DFT results

orthorhombic K2BaCdBiSb [Pmc21]; r2SCAN+rVV10; average volume per atom 36.0 Å³ per atom
rhombohedral Ca4PuH10 [R-3m]; DFT (r2SCAN); average volume per atom 13.1 Å³ per atom
monoclinic Co7Ga3 [C2/m]; DFT (r2SCAN); average volume per atom 11.6 Å³ per atom
orthorhombic La4RuSn3 [Pmm2]; DFT (r2SCAN); average volume per atom 30.3 Å³ per atom
WRh4Pt4 [I4/mmm]; DFT (r2SCAN); average volume per atom 14.6 Å³ per atom
Zr2TiAl3 [P63/mmc]; DFT (r2SCAN); average volume per atom 18.4 Å³ per atom
orthorhombic NbO2I [Pnma]; r2SCAN+rVV10; average volume per atom 19.3 Å³ per atom
orthorhombic La7Pt2Te2 [Imm2]; DFT (r2SCAN); average volume per atom 32.2 Å³ per atom
Hf6AlP2 [P-62m]; DFT (r2SCAN); average volume per atom 18.6 Å³ per atom
rhombohedral Na8OI3Br3 [R-3m]; r2SCAN+rVV10; average volume per atom 29.2 Å³ per atom
SrCa8Ag6 [R-3]; DFT (r2SCAN); average volume per atom 30.4 Å³ per atom
rhombohedral ThTcCl [R-3m]; r2SCAN+rVV10; average volume per atom 25.8 Å³ per atom
monoclinic GaV2Te4 [C2/m]; r2SCAN+rVV10; average volume per atom 25.7 Å³ per atom
K3ScSb2O6 [P-3m1]; DFT (r2SCAN); average volume per atom 17.5 Å³ per atom
rhombohedral LiNi2AtO6 [R3]; r2SCAN+U; average volume per atom 11.0 Å³ per atom
Cs2Cu(SeO4)2·4H2O [P21/c]; DFT (r2SCAN); average volume per atom 13.4 Å³ per atom